Computed values

## Pt3CuAl6 [P3m1]
DFT-LDA results
theoretical band gap: 0.00 eV

## BiSF [P3m1], 2D sheet, 1 layer
HSE06+D3 results
theoretical smallest direct gap: 2.998 eV